Computed values

Q: What does LAK on r2SCAN geometries give for a Ga atom (neighbours O at 1.81, 1.83 and 1.83 Å; nearest metal In at 3.02 Å; 2.05 Å from the defect) at an O vacancy (charge +1; the missing O was bonded to 2 In, 1 Ga and 1 Zn; nearest metals Ga at 2.1 Å, In at 2.1 Å, Zn at 2.6 Å, In at 2.6 Å and Zn at 3.5 Å) in low-density a-InGaZnO₄ (ρ = 4.75 g/cm³) (remark: a learned potential made the glass; this form is never the stable one in HSE06)?
A: The integrated s spin density within the atom's PAW sphere is 0.030 electrons, the spin-up minus spin-down p occupancy of the atom's PAW sphere is 0.032 electrons and the spin-up minus spin-down d occupation in the atom's PAW sphere is 0.013 electrons.